Calculated properties

Formula & Space group & Method & Result \\
\hline
Zr$_2$Zn$_{15}$Al$_2$ & R-3m & r2SCAN & resistivity times mean free path along worst axis 22.5 ×10⁻¹⁶ Ω m² \\
BaMgPd$_2$ & Pmmn & r2SCAN & resistivity times mean free path along worst axis 58.9 ×10⁻¹⁶ Ω m² \\
TmPd2Si2 & I4/mmm & r2SCAN & resistivity times mean free path along worst axis 14.4 ×10⁻¹⁶ Ω m² \\
Sr$_3$Ag$_4$Sn$_4$ & Immm & r2SCAN & resistivity times mean free path along worst axis 48.3 ×10⁻¹⁶ Ω m² \\
Sr$_2$PtSn$_6$ & P-3m1 & r2SCAN & resistivity times mean free path along worst axis 27.9 ×10⁻¹⁶ Ω m² \\
CaMn$_2$Ga$_9$ & P6/mmm & r2SCAN & resistivity times mean free path along worst axis 35.1 ×10⁻¹⁶ Ω m² \\
MnFeZn$_6$ & P4/mmm & r2SCAN & resistivity times mean free path along worst axis 11.3 ×10⁻¹⁶ Ω m²; spin polarisation of current 74 % \\
MoFeNiRh & I-4m2 & r2SCAN & resistivity times mean free path along worst axis 12.8 ×10⁻¹⁶ Ω m²; spin polarisation of current -42 % \\
Ca$_5$Ir$_2$Zn$_5$ & C2/m & r2SCAN & resistivity times mean free path along worst axis 36.5 ×10⁻¹⁶ Ω m² \\
La$_5$CoGa & C2/c & r2SCAN & resistivity times mean free path along worst axis 42.8 ×10⁻¹⁶ Ω m²; spin polarisation of current 3 % \\
Sr$_3$Mg$_2$Ga$_9$ & Immm & r2SCAN & resistivity times mean free path along worst axis 24.6 ×10⁻¹⁶ Ω m² \\
TaFe$_2$Rh & P4/mmm & r2SCAN & resistivity times mean free path along worst axis 13.1 ×10⁻¹⁶ Ω m²; spin polarisation of current -56 % \\